Computed values

Formula & Space group & System & Theory & Remark & Formation energy E$_{f}$ [eV] \\
\hline
Mg$_{9}$In$_{2}$Al & P4/mmm & neutral antisite magnesium on the indium sublattice ($\mathrm{Mg_{In}}$), 48-atom cell, μ$_{i}$ = μ$_{i}$(pure element) & r²SCAN+rVV10+SOC & doubtful: it includes the strain energy of another functional's geometry & 0.56 \\
K3BiAs6Se12 & P-3 & neutral K vacancy (12-fold site), 44-atom cell, from the pure elements & PBEsol+D3 & doubtful: it includes the strain energy of another functional's geometry & 3.74 \\